Formula & Symmetry & Case & Functional & Hole density-of-states effective mass (HSE06) [m0] \\
\hline
AgAsIn2Te2 & I-4m2, no. 119 & - & HSE06 with spin-orbit coupling where it matters, at 300 K & 0.27 \\
STeTl & P21/c, no. 14 & carriers: holes & HSE06 with spin-orbit coupling where it matters, at 300 K & 0.33 \\
BaCaTe4 & P4/nbm, no. 125 & - & HSE06 with spin-orbit coupling where it matters, at 300 K & 0.46 \\
AlBCu2Te4 & I-4, no. 82 & - & HSE06 with spin-orbit coupling where it matters, at 300 K & 0.45 \\
Mg3Hg2S5 & I-4m2 & - & HSE06 with spin-orbit coupling where it matters, at 300 K & 2.77 \\
AgAlTe2 & I-42d, no. 122 & - & HSE06 with spin-orbit coupling where it matters, at 300 K & 0.51 \\
Ag2Ba3S4 & C2/m, no. 12 & - & HSE06 with spin-orbit coupling where it matters, at 300 K & 2.30 \\
CdSe5Zn4 & R3m, no. 160 & - & HSE06 with spin-orbit coupling where it matters, at 300 K & 0.83 \\